compound, system, theory, remark, result
the aqueous cleavage of the Si-N bond of SiF3-N(SiH3)2 (a cluster model of silicon nitride) by HF2⁻, "1 further explicit water, etchant at 1 mol/L, associative path", DLPNO-CCSD(T)/CBS//B3LYP-D4 plus ωB97M-V/SMD solvation, this method missed its lab check; with so few waters the barrier may be far off; ωB97M-V's Si-N barriers are far below those from measured etch rates, "ΔG‡ at 25 °C (maximum rise in G from the reactants or any prior minimum) 49.4 kJ mol⁻¹; log₁₀(k_TST/s⁻¹) per bond (25 °C, [etchant] = 1 M) 4.1"
"aq. HO2⁻ oxidation of Si(OH)3-SiH2F (Si-Si bond, Si cluster model)", "3 further explicit waters, etchant at 1 mol/L, multistep oxidation", ωB97M-V/SMD//B3LYP-D4, this method missed its lab check, "ΔG‡ at 25 °C (maximum rise in G from the reactants or any prior minimum) 33.5 kJ mol⁻¹; log₁₀(k_TST/s⁻¹) per bond (25 °C, [etchant] = 1 M) 6.9"
the aqueous oxidation of the Ge-Ge bond of Ge(GeH3)(OH)2-GeH3 (a cluster model of germanium) by Br2, "3 further explicit waters, etchant at 1 mol/L, one-step oxidation", r²SCAN-D4/SMD//B3LYP-D4, this method missed its lab check; ωB97M-V's barriers for Ge and SiGe are far above those from measured etch rates, "ΔG‡ at 25 °C (maximum rise in G from the reactants or any prior minimum) 42.5 kJ mol⁻¹; log₁₀(k_TST/s⁻¹) per bond (25 °C, [etchant] = 1 M) 5.3"
"Si-Si bond of SiHF-Si on an edge of an H-terminated ten-atom silicon cluster (a (100) surface model), oxidized by H2O2 in the presence of HF in water", "3 further explicit waters, etchant at 1 mol/L, its parts already together, an alternative to the lowest path found, one-step oxidation", LC-ωPBE-D3(BJ)/SMD//B3LYP-D4, this method missed its lab check, ΔG‡ at 25 °C (maximum rise in G from the reactants or any prior minimum) 106.7 kJ mol⁻¹
cleavage of the Si–Ge bond by aqueous F⁻ in the SiH2(OH)-Ge(SiH3)3 cluster model of SiGe, "3 further explicit waters, etchant at 1 mol/L, associative path", r²SCAN-D4/SMD//B3LYP-D4, this method missed its lab check; ωB97M-V's barriers for Ge and SiGe are far above those from measured etch rates, "ΔG‡ at 25 °C (maximum rise in G from the reactants or any prior minimum) 32.4 kJ mol⁻¹; log₁₀(k_TST/s⁻¹) per bond (25 °C, [etchant] = 1 M) 7.1"
Ga–N bond cleavage in GaCl2(H2O)-NHGa(OH)2(H2O) (a cluster model of GaN) by HF in aqueous solution, "3 further explicit waters, etchant at 1 mol/L, a path on which the metal first binds the new group", PBE0-D3(BJ)/SMD//B3LYP-D4, "this method missed its lab check; the metal has fewer neighbors than in many solids, so may react far more easily than its film; the metal may hold too few waters; ωB97M-V's barriers on metals are below measured ones; forms with a further bridge, which can be much lower, were left out", "ΔG‡ at 25 °C (maximum rise in G from the reactants or any prior minimum) 64.2 kJ mol⁻¹; log₁₀(k_TST/s⁻¹) per bond (25 °C, [etchant] = 1 M) 1.5"
"aqueous cleavage of the Si-O bond of Si-OH at a corner of the cage Si4O6, whose other corners bear H (a cluster model of SiO2) by OH⁻", "3 further explicit waters, etchant at 1 mol/L, a second alternative to the lowest path found, associative path", r²SCAN-D4/SMD//B3LYP-D4, this method missed its lab check, ΔG‡ at 25 °C (maximum rise in G from the reactants or any prior minimum) 58.5 kJ mol⁻¹
"GeH2(OH)-SGeH3 + H2O2 reaction in water (Ge–S bond oxidation, cluster model of GeS2)", "3 further explicit waters, etchant at 1 mol/L, an alternative to the lowest path found, multistep oxidation", ωB97M-V/SMD//B3LYP-D4, "this method missed its lab check; probably too high, as this functional overestimates saddles with a long O-O bond", ΔG‡ at 25 °C (maximum rise in G from the reactants or any prior minimum) 160.3 kJ mol⁻¹
"aq. HO2⁻ oxidation of SiH2(SiH3)-SiH3 (Si-Si bond, Si cluster model)", "no further explicit waters, etchant at 1 mol/L, multistep oxidation", ωB97M-V/C-PCM//B3LYP-D4, this method missed its lab check; with so few waters the barrier may be far off, "ΔG‡ at 25 °C (maximum rise in G from the reactants or any prior minimum) 37.5 kJ mol⁻¹; log₁₀(k_TST/s⁻¹) per bond (25 °C, [etchant] = 1 M) 6.2"
aqueous Si–N bond cleavage in Si(OH)3-NH2 (Si3N4 cluster model) by H2O with the assistance of H3PO4, "3 further explicit waters, etchant at 1 mol/L, associative path", LC-ωPBE-D3(BJ)/SMD//B3LYP-D4, this method missed its lab check; another of the molecules may react from a side branch more easily; ωB97M-V's Si-N barriers are far below those from measured etch rates, "ΔG‡ at 25 °C (maximum rise in G from the reactants or any prior minimum) 33.4 kJ mol⁻¹; log₁₀(k_TST/s⁻¹) per bond (25 °C, [etchant] = 1 M) 6.9"
Y-O bond breaking by HF2⁻(aq) in Y2O3 modeled as an YCl2(H2O)-OY(OH)2(H2O) cluster, "3 further explicit waters, etchant at 1 mol/L, an alternative to the lowest path found, a path on which the metal first binds the new group", PBE0-D3(BJ)/SMD//B3LYP-D4, "this method missed its lab check; the metal has fewer neighbors than in many solids, so may react far more easily than its film; the metal may hold too few waters; ωB97M-V's barriers on metals are below measured ones; forms with a further bridge, which can be much lower, were left out", ΔG‡ at 25 °C (maximum rise in G from the reactants or any prior minimum) 57.0 kJ mol⁻¹
"etch reaction of SiH(SiH3)(OH)-SiH3 with NH4⁺/F⁻ (silicon cluster model, Si-Si bond breaking, aqueous)", "3 further explicit waters, etchant at 1 mol/L, its parts already together, associative path", LC-ωPBE-D3(BJ)/SMD//B3LYP-D4, this method missed its lab check, ΔG‡ at 25 °C (maximum rise in G from the reactants or any prior minimum) 78.5 kJ mol⁻¹; log10(k_Eyring/s⁻¹) per bond at 25 °C with 1 mol/L pre-associated etchant -1.0
Si-Si bond-cleavage reaction of SiF3-SiH2PH2 with HF2⁻ in aqueous medium (P-doped Si cluster model), "3 further explicit waters, etchant at 1 mol/L, an alternative to the lowest path found, associative path", LC-ωPBE-D3(BJ)/SMD//B3LYP-D4, "this method missed its lab check; rough, as a constrained structure stands in for a saddle", ΔG‡ at 25 °C (maximum rise in G from the reactants or any prior minimum) 75.4 kJ mol⁻¹
"aqueous Si(NH2)(OH)2-OSiH3 + H3PO4 + H3O⁺ reaction (Si–O cleavage, silicon oxynitride cluster model)", "3 further explicit waters, etchant at 1 mol/L, its parts already together, an alternative to the lowest path found, associative path", PBE0-D3(BJ)/SMD//B3LYP-D4, this method missed its lab check, ΔG‡ at 25 °C (maximum rise in G from the reactants or any prior minimum) 64.8 kJ mol⁻¹
the aqueous oxidation of the Si-H bond of Si(SiH3)(OH)2-H (a cluster model of silicon) by H2O2 with HCl, "3 further explicit waters, etchant at 1 mol/L, its parts already together, multistep oxidation", DLPNO-CCSD(T)/CBS//B3LYP-D4 plus ωB97M-V/SMD solvation, this method missed its lab check, ΔG‡ at 25 °C (maximum rise in G from the reactants or any prior minimum) 104.2 kJ mol⁻¹; log10(k_Eyring/s⁻¹) per bond at 25 °C with 1 mol/L pre-associated etchant -5.5
HF2⁻-induced splitting of the Si–N bond of the water-solvated silicon nitride cluster Si(OH)3-NHSiH3, "2 further explicit waters, etchant at 1 mol/L, associative path", DLPNO-CCSD(T)/CBS//B3LYP-D4 plus ωB97M-V/SMD solvation, this method missed its lab check; ωB97M-V's Si-N barriers are far below those from measured etch rates, "ΔG‡ at 25 °C (maximum rise in G from the reactants or any prior minimum) 60.8 kJ mol⁻¹; log₁₀(k_TST/s⁻¹) per bond (25 °C, [etchant] = 1 M) 2.1"